Computed values

Calculations on the (Mn(Ga) + Cd(Ga)) complex in wurtzite gallium(III) nitride (space group P6_3mc) (charge +1, spin 1, about Cs symmetry, nucleus: Ga with 4 N at 1.93 to 2.04 Å, 3.18 Å from the atom with the most spin) with HSE06 (remark: the isotropic part lacks core polarization) yield an isotropic hyperfine parameter a(⁶⁹Ga) of 24.7 MHz and a b(⁶⁹Ga) (axial hf term, A∥ = a + 2b) of 1.43 MHz.